First-principles data

Ba3Cu2O5 (Immm), (001)-oriented surface, terminated by BaO over CuO
functional: DFT (r2SCAN)
local magnetic moment of the topmost Cu atoms: 0.43 μB

Sr2BiIrO6 (R-3), (11-20) surface, ending in O over O and O
functional: DFT (r2SCAN)
local magnetic moment of the topmost Ir atoms: 0.72 μB

MgRuO4 (P2/c), (110)-oriented surface, terminated by 4 O over Mg2Ru2
functional: DFT (r2SCAN)
local magnetic moment of the topmost Ru atoms: 0.45 μB

tetragonal Heusler Rh2FeSb, (101)-oriented surface, terminated by a half layer of Sb over Rh
functional: DFT (r2SCAN)
local magnetic moment of the topmost Fe atoms: 3.37 μB

MnFeCuGe2 (Pmma), (001)-oriented surface, terminated by a half layer of Cu over Fe
functional: DFT (r2SCAN)
local magnetic moment of the topmost Fe atoms: 2.71 μB
local magnetic moment of the topmost Mn atoms: 2.75 μB

Ni3(O2)4 (R-3), (01-12)-oriented surface, terminated by a half layer of NiO2 over O
functional: DFT (r2SCAN)
local magnetic moment of the topmost Ni atoms: 0.59 μB

Sc3CoIn2 (P4/mmm), (100)-oriented surface, terminated by a half layer of Sc over CoIn2
functional: DFT (r2SCAN)
local magnetic moment of the topmost Co atoms: 0.93 μB

Na2Ni(SeO4)2·2H2O (P-1), (001)-oriented surface, terminated by O2H over H
functional: r2SCAN+U
local magnetic moment of the topmost Ni atoms: 1.73 μB

Zr2CoH5 (P4/ncc), (100)-oriented surface, terminated by H over Zr
functional: DFT (r2SCAN)
local magnetic moment of the topmost Co atoms: 0.95 μB

NaPr2OsO6 (P21/c), (11-3)-oriented surface, terminated by O over 2 O
functional: DFT (r2SCAN)
remark: 4f moments left out
local magnetic moment of the topmost Os atoms: 1.19 μB

B2 iron rhodium (Pm-3m), (111)-oriented surface, terminated by a half layer of Fe over Rh
functional: DFT (r2SCAN)
local magnetic moment of the topmost Fe atoms: 3.44 μB
local magnetic moment of the topmost Rh atoms: 0.98 μB

Co2VSi (Fm-3m), (110)-oriented surface, terminated by Co2VSi over Co2VSi
functional: DFT (r2SCAN)
local magnetic moment of the topmost Co atoms: 0.40 μB
local magnetic moment of the topmost V atoms: 1.32 μB

Ba2Cu(BO3)2 (C2/m), (001)-oriented surface, terminated by Ba over 2 O
functional: DFT (r2SCAN)
local magnetic moment of the topmost Cu atoms: 0.62 μB

Gd(SO4)(OH) (P21/c), (10-1) surface, ending in O (out of O4H2) over O (out of GdO), S, O, Gd (out of GdO), O, O3H2 (out of O4H2) and O
functional: DFT (r2SCAN)
local magnetic moment of the topmost Gd atoms: 6.84 μB

9R-BaRuO3 (R-3m), (10-14) surface, ending in half a plane of O over Ru
functional: DFT (r2SCAN)
local magnetic moment of the topmost Ru atoms: 0.48 μB

Ag6VF12 (R-3), (11-20)-oriented surface, terminated by Ag over F and AgF
functional: DFT (r2SCAN)
local magnetic moment of the topmost V atoms: 0.63 μB

Ca6NbO8 (Fm-3m), (110)-oriented surface, terminated by a half layer of Ca over 2 O
functional: DFT (r2SCAN)
local magnetic moment of the topmost Nb atoms: 0.00 μB

GaRuF6 (R-3), (10-14) surface, ending in F over F and GaRuF2
functional: DFT (r2SCAN)
local magnetic moment of the topmost Ru atoms: 1.62 μB

Gd6MoO12 (R-3), (0001)-oriented surface, terminated by 3 O over 3 O and 3 Gd
functional: DFT (r2SCAN)
local magnetic moment of the topmost Gd atoms: 6.82 μB

fluorite-type cobalt fluoride, (331)-oriented surface, terminated by F over Co
functional: r2SCAN+U
local magnetic moment of the topmost Co atoms: 2.62 μB

TiNiIrPt (Pmmm), (111)-oriented surface, terminated by TiNiIrPt over TiNiIrPt
functional: DFT (r2SCAN)
local magnetic moment of the topmost Ni atoms: 0.71 μB

Pa3Sb4 (I-43d), (100)-oriented surface, terminated by a half layer of Pa over 2 Sb
functional: r2SCAN+rVV10
local magnetic moment of the topmost Pa atoms: 1.12 μB

LaMn4O(BO3)3 (Cm), (010)-oriented surface, terminated by O over B
functional: r2SCAN+U
local magnetic moment of the topmost Mn atoms: 4.00 μB

cubic Laves phase uranium dialuminide, (100)-oriented surface, terminated by a half layer of Al over U
functional: DFT (r2SCAN)
local magnetic moment of the topmost U atoms: 2.71 μB

Cs2Mn3Te4 (Ibam), (001)-oriented surface, terminated by a half layer of Cs over 2 Te
functional: r2SCAN+rVV10
local magnetic moment of the topmost Mn atoms: 4.27 μB

BaFeN2 (Cmce), (010) surface, ending in Fe over 2 N
functional: DFT (r2SCAN)
local magnetic moment of the topmost Fe atoms: 1.14 μB

molysite (ferric chloride) (R-3), (10-14)-oriented surface, terminated by FeCl2 over Cl
functional: r2SCAN+U+rVV10
local magnetic moment of the topmost Fe atoms: 3.85 μB

ZnFeAlO4 (Imma), (001)-oriented surface, terminated by a half layer of Al2O4 over Zn
functional: r2SCAN+U
local magnetic moment of the topmost Fe atoms: 3.90 μB

Mn3Pd7 (C2/m), (001)-oriented surface, terminated by a half layer of Mn over Pd and Pd
functional: DFT (r2SCAN)
local magnetic moment of the topmost Mn atoms: 4.29 μB

NbCoAs (Pnma), (210)-oriented surface, terminated by As over Nb
functional: DFT (r2SCAN)
local magnetic moment of the topmost Co atoms: 1.31 μB

Sr8Mn2FeN8 (C2/m), (110)-oriented surface, terminated by Sr over N
functional: DFT (r2SCAN)
local magnetic moment of the topmost Mn atoms: 0.30 μB
local magnetic moment of the topmost Fe atoms: 2.41 μB

EuPdCd (Pnma), (210)-oriented surface, terminated by Pd over Eu
functional: DFT (r2SCAN)
local magnetic moment of the topmost Eu atoms: 6.88 μB